First-principles data

We ran TASK on CuLuTe2 [#166] and found that its hole effective mass (harmonic mean over directions) is 0.283 m₀.

When K5AgO2Se [P4/mmm] is calculated with r²SCAN (remark: doubtful), the hole effective mass (harmonic mean over directions) is 2.256 m₀.

We ran rev-vdW-DF2 on ZnHg2S2Se [#5] and found that its hole effective mass (harmonic mean over directions) is 0.719 m₀.

When α-quartz SiO2 [P3221] (+3% shear strain between [0001] and [11-20]) is calculated with r²SCAN (remark: doubtful), the hole effective mass (harmonic mean over directions) is 4.175 m₀.